Formula  Space group  Theory  Result
BaSrAuP  #216  r2SCAN+rVV10  m*_DOS (electrons) 0.91 m_0; Nc at 300 K 2.2e+19 per cm³; ΔE to next CB 1.13 eV; hole eff. mass 0.34 m_0; DOS effective mass m*_DOS (holes) 1.6 m_0; NV (300 K) 5.1e+19 per cm³
RbNpSe₂  #166  r2SCAN+rVV10  computed Eg^dir 0.78 eV; computed Eg (with SOC) 0.36 eV